{"formula": "MgLa3O", "sg": "Pm-3m", "xc": "DFT-PBEsol", "bulk elastic modulus [GPa]": 61}
{"formula": "ordered Y2S2Te0.5Se0.5", "sg": "C2/m, #12", "xc": "DFT-PBEsol", "bulk elastic modulus [GPa]": 52}
{"formula": "AlSiP", "sg": "R3m", "xc": "DFT-r2SCAN", "bulk elastic modulus [GPa]": 91}
{"formula": "AgCu2Pd3", "sg": "P-3m1, #164", "xc": "DFT-PBEsol", "bulk elastic modulus [GPa]": 176}
{"formula": "In2S2SnTe3", "sg": "P1, #1", "xc": "PET-OMAD-S (machine-learned potential)", "bulk elastic modulus [GPa]": 17}
{"formula": "FeV2", "sg": "P-3m1, #164", "xc": "DFT-PBEsol", "bulk elastic modulus [GPa]": 243}
{"formula": "AgCuLaY", "sg": "F-43m, #216", "xc": "DFT-PBEsol", "bulk elastic modulus [GPa]": 67}
{"formula": "Br4GaHgSnTl", "sg": "Cm, #8", "xc": "PET-MAD-S 1.6 (machine-learned potential)", "bulk elastic modulus [GPa]": 14}
{"formula": "Ba2O5W", "sg": "C2/c, #15", "xc": "DFT-PBEsol", "bulk elastic modulus [GPa]": 89}
{"formula": "ordered Ba1.5Sr0.5HfSe4", "sg": "C2, #5", "xc": "MACE-MPA-0 (machine-learned potential)", "bulk elastic modulus [GPa]": 26}
{"formula": "AsRhZr", "sg": "F-43m, #216", "xc": "DFT (LDA)", "bulk elastic modulus [GPa]": 172}
{"formula": "CdMoO8SrW", "sg": "I-4, #82", "xc": "PET-OMat-S (machine-learned potential)", "bulk elastic modulus [GPa]": 73}
{"formula": "Zr2PdN", "sg": "P63/mmc", "xc": "DFT-PBEsol", "bulk elastic modulus [GPa]": 177}
{"formula": "Ag2Co5", "sg": "I4/mmm, #139", "xc": "DFT-PBEsol", "bulk elastic modulus [GPa]": 180}
{"formula": "BaIrO6Si", "sg": "P312, #149", "xc": "DFT-PBEsol", "remark": "doubtful", "bulk elastic modulus [GPa]": 112}
{"formula": "GeInN2Zr4", "sg": "P-6m2, #187", "xc": "PET-OMat-S (machine-learned potential)", "bulk elastic modulus [GPa]": 135}